crystal  case  theory  remark  ground-state-site segregation energy from an interstitial site in bulk Al3Sc (negative if energetically favourable) [eV]
interstitial C at the metastable form of the coincidence interface of Al3Sc(111) with N-terminated wurtzite AlN(000-1)  one solute atom per 1.16 nm², matched at 4:13 surface cells, rotated by 13.9°, AlN strained by 3.2% and 3.2%  RPBE  not checked against measurements; an idealized interface, with no sites tried inside the AlN; the clean interface may be only metastable  -1.44
interfacial fluorine interstitial in coincidence-matched Al3Sc(111)/Ti(0001)  one impurity atom per 0.87 nm², near-coincidence match of 1:4 surface cells, in-plane rotation 0°, misfit accommodated by straining the titanium -1.6% and -1.6%  RPBE  not checked against measurements; an idealized interface, with no sites tried inside the Ti  -1.16